Q: What does HSE06+D3(BJ) give for HfPtSe6Sn (No. 156) (remark: doubtful: it includes the strain energy of another functional's geometry)?
A: The formation energy is -0.80 eV per atom.

Q: What does WC give for Ag2Rb2Se4Sn (No. 21) (remark: doubtful: it includes the strain energy of another functional's geometry)?
A: The formation energy is -0.56 eV per atom.

Task: estimate the r2SCAN result for Ru3V (No. 139).
Answer: formation energy -0.07 eV per atom

Task: estimate the PBEsol result for CdAlGaS2Te2 (C2).
Answer: formation energy -0.58 eV per atom

Q: What does r2SCAN+rVV10 give for Ge2La3Ni2 (No. 71)?
A: The formation energy is -0.69 eV per atom.

Q: What does OFR2 give for Pt2PdSe6 (P-31m) (P-31m order with 33% unlike pairs) (remark: doubtful: it includes the strain energy of another functional's geometry)?
A: The formation energy is -0.40 eV per atom.

Task: estimate the rev-vdW-DF2 result for AlBiGaN (No. 31).
Answer: formation energy -0.17 eV per atom

Q: What does PBEsol give for Co2In2PdPt (No. 156)?
A: The formation energy is -0.03 eV per atom.

Q: What does PBEsol give for ordered Hf0.5Ti0.5NiSi (No. 38)?
A: The formation energy is -0.39 eV per atom.

Q: What does PBEsol give for Br4Na2Zn (No. 65)?
A: The formation energy is -1.36 eV per atom.

Q: What does LDA give for ordered Sn0.2Ge0.2Si0.6 (No. 12) (remark: doubtful: it includes the strain energy of another functional's geometry)?
A: The formation energy is 0.07 eV per atom.

Task: estimate the rSCAN result for I2PbSeSr4 (No. 10) (remark: doubtful: it includes the strain energy of another functional's geometry).
Answer: formation energy -1.59 eV per atom

Task: estimate the r2SCAN result for Au3Mg4Sb (No. 139).
Answer: formation energy -0.46 eV per atom

Task: estimate the SCAN+rVV10 result for ordered BeSiP1.5As0.5 (No. 5).
Answer: formation energy -0.42 eV per atom

Q: What does r2SCAN give for NiRh2Sr2 (No. 71) (remark: doubtful: it includes the strain energy of another functional's geometry)?
A: The formation energy is -0.17 eV per atom.

Q: What does PBEsol give for AuPdS4V2 (No. 149)?
A: The formation energy is -0.80 eV per atom.